the splitting of surface-bound Si$_{2}$H$_{6}$ into 2 surface-bound SiH$_{3}$ fragments on molybdenum(321) with a pre-existing chlorine coverage of 7.2 atoms per nm² (slab area 1.11 × 10⁻¹⁴ cm² per cell) was studied in RPBE//rev-vdW-DF2 (remark: the layer rearranges into a higher form than its reference, and a lower one may exist; only an estimate, as no saddle converged), where its reverse activation barrier from the separately adsorbed products equals 3.00 eV and its energy of the transition state relative to the gas-phase reactant equals 0.98 eV.
Within rev-vdW-DF2, the surface reaction SiH$_{3}$Cl_ad → SiH$_{3}$_ad + Cl_ad on Si-terminated WSi$_{2}$(112) (tetragonal phase) in the presence of 12.9 coadsorbed O per nm² (slab area 1.24 × 10⁻¹⁴ cm² per cell) (remark: this method missed its lab check on clean surfaces' barriers; the surface itself rearranges; may include a further rebuilding of the surface) is found to have a reverse activation barrier from the separately adsorbed products of 2.03 eV and an energy of the transition state relative to the gas-phase reactant of 1.15 eV.
Within RPBE//rev-vdW-DF2, the reaction HI* → H* + I* on Ru(0001) precovered with 1.9 (EtCp) per nm² (1.59 nm² cell) is found to have a reverse activation barrier from the separately adsorbed products of 2.42 eV.
Within rev-vdW-DF2, the reaction SiH3Cl* → SiH3* + Cl* on Ni/Si-terminated NiSi(111) precovered with 2.6 PF3 per nm² (1.16 nm² cell) (remark: this method missed its lab check on clean surfaces' barriers) is found to have a reverse activation barrier from the separately adsorbed products of 2.01 eV.
Within optB88-vdW//rev-vdW-DF2, the reaction SiH2Cl2* → SiH2Cl* + Cl* on Si-terminated IrSi(011) (axes b < a < c) precovered with 7.6 Si per nm² (1.57 nm² cell) (remark: the same calculation in rev-vdW-DF2 missed its lab check on clean surfaces' barriers; the surface itself rearranges) is found to have a reverse activation barrier from the separately adsorbed products of 1.46 eV.
*HCOOH → *HCOO + *H on CO*-precovered Ir(111), 7.8 CO* nm⁻² (slab area 1.03 × 10⁻¹⁴ cm² per cell) was studied in RPBE//rev-vdW-DF2 (remark: the layer rearranges into a higher form than its reference, and a lower one may exist), where its reverse activation barrier from the separately adsorbed products equals 0.80 eV and its energy of the transition state less that on the clean surface, both relative to the gas equals 0.82 eV.
the dissociation of adsorbed CO$_{2}$ into adsorbed CO and O on O-precovered Rh(111) (9.9 O atoms per nm²) (slab area 1.01 × 10⁻¹⁴ cm² per cell) was studied in RPBE//rev-vdW-DF2 (remark: the layer rearranges into a higher form than its reference, and a lower one may exist; the search may have missed a lower arrangement of the layer), where its reverse activation barrier from the separately adsorbed products equals 1.05 eV.
the elementary step SiHI$_{2}$* → SiI$_{2}$* + H* on RuSi(110) (CsCl structure, Ru/Si termination) precovered with 14.4 F nm⁻² (slab area 0.97 × 10⁻¹⁴ cm² per cell) was studied in optB88-vdW//rev-vdW-DF2 (remark: the same calculation in rev-vdW-DF2 missed its lab check on clean surfaces' barriers; the surface itself rearranges; the layer rearranges into a lower form than its reference; an adsorbed state may be short-lived; the layer has a lower arrangement that the search missed; the search may have missed a lower arrangement of the layer; may include a further rebuilding of the surface; the layer is metastable; only an estimate, as no saddle converged), where its reverse activation barrier from the separately adsorbed products equals 1.07 eV.